Calculated properties

With G0W0@ωB97X-D3(BJ)//ωB97X-D3(BJ), we obtain for gaseous AsS (name: arsenic monosulfide) (remark: not checked against measurements) an ionisation energy of occupied level 1, counted from the highest, degenerate levels grouped of 7.9 eV, an ionisation energy of occupied level 2, counted from the highest, degenerate levels grouped of 10.5 eV, an ionisation energy of occupied level 3, counted from the highest, degenerate levels grouped of 11.1 eV, an ionisation energy of occupied level 4, counted from the highest, degenerate levels grouped of 11.5 eV, an ionisation energy of occupied level 5, counted from the highest, degenerate levels grouped of 11.5 eV and an ionisation energy of occupied level 6, counted from the highest, degenerate levels grouped of 11.9 eV.
With G0W0@ωB97X-D3(BJ)//ωB97X-D3(BJ), we obtain for gaseous SiHCl3 (name: trichlorosilane (TCS)) an ionisation energy of occupied level 1, counted from the highest, degenerate levels grouped of 12.1 eV, an ionisation energy of occupied level 2, counted from the highest, degenerate levels grouped of 12.4 eV, an ionisation energy of occupied level 3, counted from the highest, degenerate levels grouped of 13.1 eV, an ionisation energy of occupied level 4, counted from the highest, degenerate levels grouped of 15.0 eV, an ionisation energy of occupied level 5, counted from the highest, degenerate levels grouped of 15.1 eV and an ionisation energy of occupied level 6, counted from the highest, degenerate levels grouped of 18.4 eV.